gamma-In2Se3 (space group P61), (10-11) surface | DFT-r2SCAN | surface energy per unit area 0.3 J/m²
Hf2Ni2Si3 (space group No. 63) | r2SCAN, with independent particles | film k at 193 nm 2.46 | Re(ñ) of the film at 193 nm 1.98 | film thickness required to reach an optical density of 3 at 193 nm 43 nm
Ga4AsP3 (space group No. 215) | DFT-HSE06 | magnetic moment 0.0 μB per atom
Sr3(BO3)As (space group No. 194), (10-12) face | r2SCAN+rVV10 (remark: may be polar) | surface energy per unit area 1.5 J/m²
GeTe3 (space group No. 14), gap: own, wavelength: 589, thickness: 500 | r2SCAN with independent particles and HSEsol's gap | variation of the optical absorption onset with polarisation 0.22 eV | absorption coefficient at 589 nm 40.56 per μm | maximum theoretical power conversion efficiency (PCE) of a solar absorber layer 500 nm thick 18.5 % | high-frequency dielectric constant ε∞ in the independent-particle approximation 14.37
ZnAlON (space group Pmc21) | strained cells' levels (r2SCAN, without spin-orbit coupling) | DP constant for holes 3.2 eV
Ti3VC2Sb2 (space group P3m1) | Eliashberg theory (on r2SCAN's linear response, with PBEsol's spin-orbit correction) | electron–phonon coupling constant times mean square phonon energy (r2SCAN, including any spin–orbit correction) 472 meV² | Allen-Dynes logarithmic average frequency ωln (r2SCAN, any SOC correction included) 25.8 meV
Ca2Ge3O8 (space group C2/m), element: O, hole: whole | r2SCAN, with a whole hole | first-inflection energy of the oxygen K absorption edge with a full 1s core hole 533.0 eV | full-core-hole first-peak position in O 1s XAS 533.6 eV | absorption cross-section at the first O K-edge peak with a full core hole 1.212 Mb | energy of the strongest O K-edge peak (full core hole) 533.6 eV
chalcopyrite silver thioaluminate | Boltzmann equation in r2SCAN | r2SCAN BTE coherent share of κ_lat at 300 K 15.36 % | ratio of maximum to minimum directional lattice thermal conductivity at 300 K from the Boltzmann transport equation with the r2SCAN functional 1.06 | κ_lat along the lowest-conductivity axis (T = 300 K, BTE, r²SCAN) 1.08 W/m-K | mean relative phonon linewidth at 300 K (r2SCAN) 4.2 % | average lattice thermal conductivity at 300 K (r2SCAN) 1.12 W/m-K
CaBe2N2 (space group No. 140) | fully quasi-harmonic phonons in HSE06 (with r2SCAN's k-mesh correction) | HSE06 fully quasi-harmonic mean linear CTE at 300 K 11.3 ppm/°C
Na2ZnSiTe4 (space group No. 121) | phonons at Γ and the response to a field (r2SCAN+rVV10) | static relative permittivity supplied to AMSET 15.0 | ħω_po 17 meV
Ga4BiSb3 (space group P-43m) | DFT-PBEsol | crystal density 6.05 g cm⁻³ | signed distance to the hull of all other phases (positive above) 18 meV per atom | total density of states (TDOS) at EF 0.01 per eV per atom